{"formula": "Ru3Pt", "sg": "Imm2, #44", "xc": "DFT-PBEsol", "average volume per atom [Å³/atom]": 13.7}
{"formula": "Fe4CoMn3", "sg": "P4/mmm, #123", "xc": "DFT-HSE06", "remark": "doubtful", "average volume per atom [Å³/atom]": 13.9}
{"formula": "CsNbCl6", "sg": "F-43m, #216", "xc": "DFT-HSE06", "average volume per atom [Å³/atom]": 37.2}
{"formula": "Pd3Nb2S8", "sg": "P-3m1, #164", "xc": "r2SCAN+D3(BJ)", "average volume per atom [Å³/atom]": 23.9}